optB88-vdW//rev-vdW-DF2 gives the reaction CH3OH* → CH3* + OH* on Ru(0001) precovered with 1.9 (MeCp) per nm² (periodic surface cell of 1.59 square nanometres) (remark: the same calculation in rev-vdW-DF2 missed its lab check on clean surfaces' barriers) an activation barrier relative to the adsorbed reactant of 1.41 eV, an E_TS − E(separately adsorbed products) of 2.28 eV and an apparent activation barrier, referenced to the gas-phase reactant of 0.77 eV.
transition-state theory on rev-vdW-DF2//r2SCAN+rVV10 predicts that the etch step (*N)2(*NH)Si(OCH3) + HF(g) → (*N)2SiF(OCH3)···*NH2 (HF adding across the Si-N back bond (to *NH)) on (0001) face of beta-Si3N4 carrying 6.0 NH2 and 6.0 NH groups per square nanometer (lateral cell size: 1.50 nm²) (remark: r2SCAN+rVV10 missed its lab check on barriers) has a base-10 logarithm of the first-order rate constant in s⁻¹ for reaction of the adsorbed reactant at 25 °C of -12.5, a base-10 logarithm of the first-order rate constant in s⁻¹ for reaction of the adsorbed reactant at 250 °C of -1.8 and a base-10 logarithm of the first-order rate constant in s⁻¹ for reaction of the adsorbed reactant at 600 °C of 3.9.
optB88-vdW//rev-vdW-DF2 gives the Mo(C6H6)2* fragmentation step giving Mo(C6H6)* + C6H6* on an Mo(321) slab (remark: this method puts whole depositions too far uphill; an adsorbate's ring lies on the surface, and has nearly left its metal) an energy of reaction with all species adsorbed separately of -0.67 eV.
G0W0@ωB97X-D3(BJ)//ωB97X-D3(BJ) predicts that gaseous Hf(SiMe3)Cl3 (name: trichloro(trimethylsilyl)hafnium) (remark: not checked against measurements) has a BE of occupied level 1 (levels counted from the highest, degeneracies grouped) of 8.8 eV, a BE of occupied level 2 (levels counted from the highest, degeneracies grouped) of 11.0 eV, a BE of occupied level 3 (levels counted from the highest, degeneracies grouped) of 12.0 eV, a BE of occupied level 4 (levels counted from the highest, degeneracies grouped) of 12.3 eV, a BE of occupied level 5 (levels counted from the highest, degeneracies grouped) of 12.6 eV and a BE of occupied level 6 (levels counted from the highest, degeneracies grouped) of 13.3 eV.
harmonic transition-state theory on RPBE//rev-vdW-DF2 predicts that Ta(CH3)2(NH)Cl2(a) + H(a) → Ta(CH3)(NH)Cl2(a) + CH4(a) on an ε-TaN(10-11) slab terminated by N atoms (remark: a lower path, on which other bonds change too, may exist; the barrier may be far too high, as the path may not begin at the reactant's lowest pose) has a log10 of the forward reaction rate per site in s⁻¹ at unit coverages and 200 °C of -7.9, a log10 of the forward reaction rate per site in s⁻¹ at unit coverages and 300 °C of -4.2 and a log10 of the forward reaction rate per site in s⁻¹ at unit coverages and 400 °C of -1.6.
rev-vdW-DF2 predicts that cleavage of one Al–N(CH3)2 bond in adsorbed Al(N(CH3)2)3 to give Al(N(CH3)2)2* + N(CH3)2* on the Al-terminated RuAl(100) slab precovered by 5.0 Cl atoms per nm² (periodic surface cell of 1.61 square nanometres) (remark: this method missed its lab check on clean surfaces' barriers; the layer rearranges into a higher form than its reference, and a lower one may exist; any barrier to entering the layer is left out) has an apparent activation barrier, referenced to the gas-phase reactant of -1.94 eV.
rev-vdW-DF2 gives H loss from Si3H8* to form SiH3SiHSiH3* and H* on the Si-terminated (111) facet of C54-type TiSi2 already bearing 15.4 F adatoms per nm² (periodic surface cell of 1.36 square nanometres) (remark: this method missed its lab check on clean surfaces' barriers; the layer has a lower arrangement that the search missed; the surface itself rearranges; counts from the reactant's rearranged layer; the top may be too high, as its layer is in a higher form than the reactant's; may include a further rebuilding of the surface) an apparent activation barrier, referenced to the gas-phase reactant of 2.12 eV.
r2SCAN+rVV10 predicts that the etch step (*O)3SiF + HF(g) + MeOH(g) → (*O)2SiF2 + *OH + CH3OH(g) (HF breaking the Si-O back bond, with MeOH as the proton's relay) on amorphous SiO2 with 4.1 OH per nm² (at the Si that starts bonded to F at 1.58, O at 1.60, O at 1.61 and O at 1.63 Å, whose 1.63 Å bond breaks, 1.45 nm² cell) (remark: one patch of a glass that a learned potential made; one site of one small amorphous model; the reference surface relaxed to a lower form; the surface is metastable, as it has a lower form) has a Δμ per cell along the outward normal (final minus initial surface, any gaseous product removed) of 0.03 e Å.
HSE06 on r2SCAN geometries gives a Zn atom (bonded to 4 O; 3.70 Å from the defect) at an O vacancy holding two H (charge 0; as two H on metals; the missing O was bonded to 4 Zn; nearest metals Zn at 1.7 Å, Zn at 2.0 Å, Zn at 2.1 Å, Zn at 2.6 Å and In at 3.1 Å) in amorphous oxide of In and Zn in the atomic ratio 1:5 (remark: such values missed their lab check; a learned potential made the glass) an electric quadrupole interaction constant C_Q(⁶⁷Zn) of 16.5 MHz.
r2SCAN+rVV10 gives ZrO2 (polar orthorhombic, No. 29) doped with Zn and W on 6.25% and 6.25% of the cation sites respectively (0 GPa, Zr28Zn2W2O64 quasirandom supercell, single configuration) an effective coordination number around O of 3.3 and an average bond length of O of 2.119 Å.
DFT-r2SCAN predicts that a hafnium–oxygen divacancy (V(Hf)–V(O)) in monoclinic hafnia (space group P2_1/c, no. 14) (O site type: 3 × Hf at mean 2.08 Å, spin polarization 0 μB at q = -2 and 1 μB at q = -3, metastable minimum used for q = -3) (remark: from an extrapolated curve; such values missed their lab check) has a structural relaxation energy of the q = -3 state from the atomic positions of the q = -2 state of 1.18 eV and an electron–phonon coupling strength (Huang–Rhys factor) in charge state -3, from the geometry of charge state -2 of 39.
r2SCAN-D4/SMD//B3LYP-D4 predicts that hydrolysis of the Si–O bond in the SiO2 cluster model Si(OSiH3)(OH)2-OSiH3 by H2O in aqueous solution (microsolvated by 2 additional waters, in pure water, associative channel) (remark: this method missed its lab check; the change with temperature is unreliable) has a log₁₀(k_TST/s⁻¹) per bond (pure H₂O, 80 °C) of 0.0 and a log₁₀(k_TST/s⁻¹) per bond (pure H₂O, 160 °C) of 0.5.
DFT-r2SCAN gives a Ga–vacancy defect pair (Ga(In)–V(In)) in bixbyite indium(III) oxide (space group Ia-3, no. 206) (lowest formation energy configuration for each q) (remark: not checked against measurements) a (0/−) level relative to the valence band maximum of 1.39 eV, a dε(0/-1)/dP, referenced to the VBM of -13 meV/GPa and a pressure dependence of the (0/-1) level depth below E_C, d(E_C − E_T)/dP of 47 meV/GPa.
DD-PBE0 on HSE06 geometries predicts that substitutional Ti on the Ga site (Ti(Ga)) in zinc-blende gallium phosphide (space group F-43m, no. 216) (q = -1, S = 1, ~T_d) has a summed spin population Σρ(Ga) of 0.22 electrons, a summed spin population Σρ(P) of 0.25 electrons and a summed spin population Σρ(Ti) of 1.53 electrons.
HISS + one-dimensional multiphonon theory with HSE06 coupling predicts that substitutional Co on the Ga site (Co(Ga)) in β-gallium(III) oxide (space group C2/m, no. 12) (Ga site type: 6 × O at mean 2.00 Å, spin polarization 0 μB at q = 0 and 1 μB at q = -1, metastable minimum used for q = -1) (remark: the spin is unsure; a lower electronic state was found; a real capture probably passes through an excited state; the host also self-traps holes; other routes probably dominate; such values missed their lab check badly, and real capture can be far faster) has a direct multiphonon hole capture cross-section at 300 K, charge state -1 of 9.6e-22 cm².
PW6B95-D3(BJ)//ωB97X-D3(BJ) predicts that the gas-phase formation of In(CH3)2(PH2) and CH4 from In(CH3)3 and PH3 by protonolysis has a heat of reaction ΔH at 298 K of -82.9 kJ mol⁻¹.